Simulation summary

Compound	Symmetry	Theory	Remark	Magnetization M [μB/atom]
orthorhombic Ho$_{3}$Hg	Pmc2$_{1}$	r²SCAN	4f moments left out	0.04
monoclinic K$_{2}$PbF$_{6}$ (potassium hexafluoroplumbate)	P2$_{1}$/c	r2SCAN+rVV10	-	0.00